First-principles data

According to r2SCAN, monoclinic Ag2Sn (space group #12) has a nearest neighbours (Ag–Sn) of 2.92 Å and a nearest neighbours (Ag–Ag) of 2.95 Å.
At the r2SCAN level, orthorhombic Sc6Ir5In (space group #71) shows a nearest neighbours (Sc–Ir) of 2.77 Å and a nearest neighbours (Sc–In) of 2.88 Å.
At the r2SCAN+U level, monoclinic Sr5Mn4O10(CO3) (space group #6) shows a nearest neighbours (C–O) of 1.28 Å, a nearest neighbours (Mn–O) of 1.87 Å and a nearest neighbours (Sr–O) of 2.58 Å.
According to r2SCAN, tetragonal Sc3Co2Ga (space group #123) has a nearest neighbours (Sc–Co) of 2.70 Å and a nearest neighbours (Sc–Ga) of 2.89 Å.
According to r2SCAN, ScZrPd3 (space group C2/m) has a nearest neighbours (Sc–Pd) of 2.69 Å and a nearest neighbours (Zr–Pd) of 2.70 Å.
At the r2SCAN level, monoclinic LiSrSbS3 (space group #14) shows a nearest neighbours (Sb–S) of 2.43 Å, a nearest neighbours (Li–S) of 2.57 Å and a nearest neighbours (Sr–S) of 2.98 Å.
At the r2SCAN level, cubic CaAg2 (space group #227) shows a nearest neighbours (Ag–Ag) of 2.86 Å and a nearest neighbours (Ca–Ag) of 3.36 Å.
At the r2SCAN+rVV10 level, tetragonal K3PaSe8 (space group #121) shows a nearest neighbours (Se–Se) of 2.38 Å, a nearest neighbours (Pa–Se) of 2.82 Å and a nearest neighbours (K–Se) of 3.26 Å.
According to r2SCAN, Hf3Pd4Al (space group P4/mmm) has a nearest neighbours (Hf–Pd) of 2.73 Å and a nearest neighbours (Pd–Al) of 2.73 Å.
According to r2SCAN+rVV10, orthorhombic Sr2LaGaSe5 (space group #36) has a nearest neighbours (Ga–Se) of 2.35 Å, a nearest neighbours (La–Se) of 2.90 Å and a nearest neighbours (Sr–Se) of 3.09 Å.
According to r2SCAN+U, orthorhombic CuPdPt2O6 (space group #65) has a nearest neighbours (Pd–O) of 1.96 Å, a nearest neighbours (Pt–O) of 2.00 Å and a nearest neighbours (Cu–O) of 2.13 Å.
At the r2SCAN+rVV10 level, orthorhombic Bi3AlTe6 (space group #36) shows a nearest neighbours (Al–Te) of 2.59 Å and a nearest neighbours (Bi–Te) of 3.12 Å.
According to r2SCAN+rVV10, rhombohedral Ag2Te3 (space group #166) has a nearest neighbours (Ag–Te) of 2.86 Å.
According to r2SCAN+U+rVV10, Fe2UI8 (space group C2/m) has a nearest neighbours (Fe–I) of 2.54 Å and a nearest neighbours (U–I) of 3.00 Å.
According to r2SCAN, monoclinic Ag2Mg2AsO6 (space group #12) has a nearest neighbours (As–O) of 1.80 Å, a nearest neighbours (Mg–O) of 2.08 Å and a nearest neighbours (Ag–O) of 2.09 Å.
At the r2SCAN level, orthorhombic SrAg3F6 (space group #65) shows a nearest neighbours (Ag–F) of 2.10 Å and a nearest neighbours (Sr–F) of 2.45 Å.